hydroxylated (101) face of α-cristobalite SiO2 with 4.9 OH nm⁻² present as single silanols, band of the rock of CH2 bonded to two C (the lower in wavenumber of 2 such; one mode per cell) at the reacting site after the step O-H* + Ir(MeCp)(chd) → O-Ir(chd)* + MeCpH (chd = 1,3-cyclohexadiene), cell area 1.6 nm²
functional: DFT (PBEsol)
remark: not checked against measurements; the product may have lower forms
IR intensity per cell from the dynamic dipole normal to the surface: 1.2 km/mol